Simulation summary

| crystal | symmetry | system | functional | ionization energy [eV] |
|---|---|---|---|---|
| Ca2FeN2 | C2/m | (001) surface, ending in Ca over N, from the bulk band edges | DFT (r2SCAN) | 2.34 |
| cubic Sr-Ca-Au-Bi compound SrCaAuBi | F$\bar{4}$3m, #216 | (111) face, half a plane of Au termination above Ca, from the bulk band edges | r2SCAN+rVV10 | 3.31 |
| YRuO4 | P21/c | (001) surface, ending in O over Y, from the bulk band edges | hybrid DFT (HSE06) | 6.11 |
| YCuS2 | Pnma | (100) surface, ending in CuS over Y, from the bulk band edges | DFT (r2SCAN) | 6.13 |
| ternary skutterudite Rh2Ge3Se3 | R-3 | (11-20) surface, ending in Ge2Se2 over Rh4Ge2Se2, from the bulk band edges | DFT (r2SCAN) | 4.81 |
| triclinic C$_{24}$H$_{26}$Cd$_2$N$_4$O$_{10}$ | P$\bar{1}$, #2 | (010) face, H (out of HO) termination above H (out of CH$_2$O$_2$), CH (out of CH$_2$), H (out of CH$_2$), Cd, CHO$_2$ (out of CH$_2$O$_2$), O (out of HO) and HN, from the bulk band edges | r2SCAN+rVV10 | 5.89 |
| trigonal GeInS$_3$ | P$\bar{3}$1m, #162 | (2$\bar{1}$$\bar{1}$5) face, 0.5 S (out of GeInS3) termination above Ge0.5S1.5 (out of GeInS3), InGe0.5S1.5 (out of GeInS3), InGeS2.5 (out of GeInS3) and GeInS3, from the bulk band edges | r2SCAN+rVV10 | 6.90 |
| rhombohedral B$_2$MgO$_6$Sn | R$\bar{3}$, #148 | (01$\bar{1}$2) face, half a plane of B$_2$O$_2$ termination above 2 O, from the bulk band edges | hybrid DFT (HSE06) | 9.47 |